First-principles data

Ta$_{6}$V$_{7}$ (R-3m, #166)
functional: DFT-PBEsol
lowest zone-centre optic mode frequency (negative when imaginary): 72.01 cm⁻¹

CaSn2Ge2O9 (C2)
functional: DFT-PBEsol
mean atomic volume: 14 Å3/atom

Ba$_{3}$FeTa$_{2}$O$_{9}$ (P-3m1, #164)
functional: hybrid DFT (HSE06)
highest spin magnetic moment among all atomic sites: 3.691 μB

wurtzite-stannite ZnAg2GeS4
functional: DFT (r2SCAN)
calculated largest spacing between adjacent energy levels near the Fermi level: 1.198 eV
calculated energy gap between occupied and unoccupied states: 1.198 eV
lab value: ZnAg2GeS4 (tetragonal, I-42m): band gap 2.5 eV

IrBiO$_{4}$ (P2$_{1}$/c, #14), (001) surface, 11.0 Å film
functional: hybrid DFT (HSE06)
DOS within ~0.2 eV of E$_{F}$: 0.314 states/eV per atom

K$_{4}$Si$_{2}$AsP$_{3}$ (Cm, #8)
functional: PBEsol+D3(BJ)
formation energy per atom: -0.5 eV per atom

Mn$_{2}$Fe$_{2}$Ni$_{2}$Pd (Imm2, #44)
functional: DFT-PBEsol
remark: doubtful
DOS within ~0.4 eV of E$_{F}$: 1.290 states/eV per atom
spin polarisation in the vicinity of the Fermi level: -13.53 %
highest spin magnetic moment among all atomic sites: 1.968 μB
ΔE$_{mix}$ vs. Imm2 Mn$_{2}$Fe$_{2}$Pd$_{3}$ and Imm2 Mn$_{2}$Fe$_{2}$Ni$_{3}$: 13.64 meV/atom

In$_{3}$AsS$_{2}$ (Immm, #71)
functional: DFT-PBEsol
formation energy per atom: -0.4 eV per atom

2H-GaS
functional: HSE06+D3(BJ)
calculated largest spacing between adjacent energy levels near the Fermi level: 2.426 eV
calculated energy gap between occupied and unoccupied states: 2.426 eV
lab value: band gap 2.5 eV

Al$_{3}$GaS$_{4}$I$_{4}$ (Cm, #8)
functional: r²SCAN+D3(BJ)
direction-averaged hole mass m$_{h}$ (harmonic mean): 0.792 m₀
shear modulus (VRH average): 12.66 GPa
polycrystalline Young's modulus (Hill): 30.88 GPa
ΔE$_{mix}$ vs. Pmn21 GaSI and Pmn21 AlSI: 0.667 meV/atom
VRH Poisson's ratio: 0.219

L12 TiPd3 (Pm-3m), Sc substituting for Ti, 11.1% Sc
functional: WC
remark: doubtful: the average over energy may be far from the value at the Fermi level itself, and can even change the other way
DOS within ~0.4 eV of E$_{F}$: 0.576 states/eV per atom

Al$_{2}$Si$_{2}$O$_{7}$ (P2$_{1}$/c, #14)
functional: MS0
calculated direct band gap: 6.031 eV